We ran DFT (r2SCAN) on monoclinic AgTeO$_{3}$ (P2$_{1}$/m) and found that its E$_{form}$ is -0.80 eV per atom.

When Sr2GdO4 (Pbam) (at 300 K) is calculated with DFT (r2SCAN), the κ$_{ph}$ is 5.4 W/m·K, the isotopically pure κ$_{ph}$ is 5.4 W/m·K, the lattice contribution to the thermal conductivity with 100 nm grains is 3.8 W/m·K, the lattice contribution to the thermal diffusivity is 2.4 mm²/s, the volumetric heat capacity at constant volume is 2.26 MJ/(m³ K) and the anharmonic linewidth/frequency (heat-capacity-weighted, %) is 2.1.

When orthorhombic SrSi$_{6}$N$_{8}$ (Imm2) is calculated with DFT (r2SCAN), the Sr RMS displacement per axis at 298 K is 0.111 Å, the Si RMS displacement per axis at 298 K is 0.054 Å and the N RMS displacement per axis at 298 K is 0.069 Å.

When rhombohedral CrS$_{2}$ (R3m) (at 300 K) is calculated with r2SCAN+rVV10, the κ$_{ph}$ is 49 W/m·K, the isotopically pure κ$_{ph}$ is 51 W/m·K, the lattice contribution to the thermal conductivity with 100 nm grains is 24 W/m·K, the lattice contribution to the thermal diffusivity is 24 mm²/s, the volumetric heat capacity at constant volume is 2.07 MJ/(m³ K) and the anharmonic linewidth/frequency (heat-capacity-weighted, %) is 0.31.